| Formula | System | Functional | Remark | Result |
|---|---|---|---|---|
| non-crystalline In–Ga–Zn oxide with [In]:[Ga]:[Zn] = 1:2:1 | In atom (bonded to 5 O; 3.66 Å from the defect) at an O vacancy holding two H (charge +2; as one H on metal and a hydroxyl; the missing O was bonded to 2 Ga and 1 Zn; nearest metals Ga at 1.7 Å, Zn at 2.1 Å, Ga at 2.9 Å, Ga at 3.1 Å and Zn at 3.3 Å) | LAK on r2SCAN geometries | such values missed their lab check, which had only other elements; a learned potential made the glass; includes a lasting rearrangement of the glass | ¹¹⁵In C_Q 98 MHz |
| amorphous In-Zn mixed oxide with a molar In-to-Zn ratio of 5:1 | In atom (neighbours O at 2.11, 2.11, 2.17 and 2.22 Å; H at 1.77 Å; nearest metal Zn at 3.18 Å; 1.77 Å from the defect) at an O vacancy holding one H (charge -1; as H on metal; the missing O was bonded to 3 In; nearest metals In at 1.9 Å, In at 2.0 Å, In at 3.4 Å, In at 3.5 Å and Zn at 3.5 Å) | DFT (r2SCAN) | such values missed their lab check, which had only other elements; a learned potential made the glass; it may ionize in a larger cell; metals trap two of the electrons, and in HSE06 such forms are almost never as stable as charge +1 | ¹¹⁵In C_Q -171 MHz; EFG tensor asymmetry 0.64 |
| amorphous In-Ga-Zn oxide (In:Ga:Zn = 3:1:1) | In atom (bonded to 5 O at 2.02 to 2.31 Å), defect-free, quenched sample 7 | DFT (r2SCAN) | such values missed their lab check, which had only other elements; a learned potential made the glass | ¹¹⁵In C_Q 251 MHz; EFG tensor asymmetry 0.68 |
| amorphous In-Ga-Zn oxide (In:Ga:Zn = 3:1:2) | In atom (bonded to 6 O; 3.84 Å from the defect) at an O vacancy holding two H (charge +2; as one H on metal and a hydroxyl; the missing O was bonded to 1 In and 2 Zn; nearest metals Zn at 1.9 Å, Zn at 2.0 Å, In at 2.1 Å, In at 3.3 Å and Ga at 3.4 Å) | HSE06 on r2SCAN geometries | such values missed their lab check, which had only other elements; a learned potential made the glass | ¹¹⁵In C_Q -188 MHz |
| amorphous In-Zn mixed oxide with a molar In-to-Zn ratio of 2:1 | In atom (bonded to 6 O at 2.12 to 2.53 Å), defect-free, melt-quenched sample 6 | HSE06 on r2SCAN geometries | such values missed their lab check, which had only other elements; a learned potential made the glass | ¹¹⁵In C_Q 212 MHz |
| amorphous In-Ga-Zn oxide (In:Ga:Zn = 5:1:3) | In atom (bonded to 6 O; 3.60 Å from the defect) at interstitial H (charge -1; as a hydroxyl; nearest metals In at 2.5 Å, In at 2.6 Å, In at 2.6 Å, Ga at 2.7 Å and Zn at 3.0 Å) | HSE06 on r2SCAN geometries | such values missed their lab check, which had only other elements; a learned potential made the glass; it may ionize in a larger cell; metals trap two of the electrons, and in HSE06 such forms are almost never as stable as charge +1 | ¹¹⁵In C_Q -279 MHz |
| amorphous In-Ga mixed oxide with a molar In-to-Ga ratio of 3:1 | In atom (bonded to 6 O; 2.56 Å from the defect) at interstitial H (charge -1; as a hydroxyl; nearest metals In at 2.4 Å, Ga at 2.6 Å, In at 2.6 Å, In at 2.7 Å and In at 2.8 Å) | LAK on r2SCAN geometries | such values missed their lab check, which had only other elements; a learned potential made the glass; it may ionize in a larger cell; metals trap two of the electrons, and in HSE06 such forms are almost never as stable as charge +1 | ¹¹⁵In C_Q 111 MHz |
| amorphous-phase In2O3 | In atom (bonded to 6 O; 3.08 Å from the defect) at an O vacancy with one H 2.8 Å away (charge -1; as H on metal; the missing O was bonded to 4 In; the metals nearest to the vacant site are In at 1.8 Å, In at 2.1 Å, In at 2.1 Å, In at 2.6 Å and In at 3.7 Å) | LAK on r2SCAN geometries | such values missed their lab check, which had only other elements; a learned potential made the glass; it may ionize in a larger cell; metals trap two of the electrons, and in HSE06 such forms are almost never as stable as charge +1; the sign means little, as η is near 1 | ¹¹⁵In C_Q 168 MHz |
| amorphous In-Ga mixed oxide with a molar In-to-Ga ratio of 2:1 | In atom (bonded to 7 O; to 6 O without the defect; 3.81 Å from the defect) at interstitial H (charge +1; as a hydroxyl; nearest metals Ga at 2.5 Å, In at 2.7 Å, In at 2.8 Å, Ga at 3.1 Å and In at 3.1 Å) | HSE06 on r2SCAN geometries | such values missed their lab check, which had only other elements; a learned potential made the glass; includes a lasting rearrangement of the glass | ¹¹⁵In C_Q 155 MHz |
| non-crystalline In–Ga–Zn oxide with [In]:[Ga]:[Zn] = 2:1:3 | In atom (bonded to 6 O at 2.06 to 2.31 Å), defect-free, melt-quenched sample 6 | DFT (r2SCAN) | such values missed their lab check, which had only other elements; a learned potential made the glass | ¹¹⁵In C_Q -164 MHz; EFG tensor asymmetry 0.36 |
| non-crystalline In–Ga–Zn oxide with [In]:[Ga]:[Zn] = 10:1:1 | In atom (bonded to 6 O; 3.72 Å from the defect) at an O vacancy with one H 2.6 Å away (charge -1; as H on metal; the missing O was bonded to 3 In; the metals nearest to the vacant site are In at 1.9 Å, In at 2.2 Å, In at 2.3 Å, In at 2.9 Å and Zn at 3.2 Å) | LAK on r2SCAN geometries | such values missed their lab check, which had only other elements; a learned potential made the glass; it may ionize in a larger cell; metals trap two of the electrons, and in HSE06 such forms are almost never as stable as charge +1 | ¹¹⁵In C_Q 241 MHz |
| amorphous In-Ga-Zn oxide (In:Ga:Zn = 3:2:1) | In atom (bonded to 5 O; to 6 O without the defect; 2.48 Å from the defect) at an O vacancy (charge +2; the missing O was bonded to 3 In and 1 Ga; nearest metals In at 2.3 Å, In at 2.4 Å, Ga at 2.4 Å, In at 2.5 Å and Ga at 3.7 Å) | LAK on r2SCAN geometries | such values missed their lab check, which had only other elements; a learned potential made the glass | ¹¹⁵In C_Q 273 MHz |
| amorphous In-Ga-Zn oxide (In:Ga:Zn = 1:1:2) | In atom (bonded to 5 O; to 6 O without the defect; 2.67 Å from the defect) at an O vacancy (charge 0; the missing O was bonded to 2 In, 1 Ga and 1 Zn; nearest metals Ga at 1.6 Å, In at 1.9 Å, Zn at 2.3 Å, In at 2.7 Å and Ga at 3.0 Å) | HSE06 on r2SCAN geometries | such values missed their lab check, which had only other elements; a learned potential made the glass; includes a lasting rearrangement of the glass | ¹¹⁵In C_Q 386 MHz |
| amorphous In-Ga mixed oxide with a molar In-to-Ga ratio of 1:2 | In atom (bonded to 6 O at 2.07 to 2.35 Å), defect-free, melt-quenched sample 8 | HSE06 on r2SCAN geometries | such values missed their lab check, which had only other elements; a learned potential made the glass; the sign means little, as η is near 1 | ¹¹⁵In C_Q 249 MHz |
| non-crystalline In–Ga–Zn oxide with [In]:[Ga]:[Zn] = 4:1:1 | In atom (bonded to 5 O at 2.05 to 2.26 Å), defect-free, melt-quenched sample 7 | DFT (r2SCAN) | such values missed their lab check, which had only other elements; a learned potential made the glass | ¹¹⁵In C_Q -184 MHz; EFG tensor asymmetry 0.61 |
| InGaZnO4 quenched into the amorphous state at 270 K ps⁻¹ | In atom (bonded to 6 O; 3.58 Å from the defect) at an O vacancy with one H 3.0 Å away (charge -1; as H on metal; the missing O was bonded to 1 In, 1 Ga and 1 Zn; the metals nearest to the vacant site are Zn at 1.6 Å, In at 2.0 Å, Ga at 2.5 Å, Zn at 3.1 Å and Zn at 3.5 Å) | LAK on r2SCAN geometries | such values missed their lab check, which had only other elements; a learned potential made the glass; it may ionize in a larger cell; metals trap two of the electrons, and in HSE06 such forms are almost never as stable as charge +1; includes a lasting rearrangement of the glass | ¹¹⁵In C_Q 310 MHz |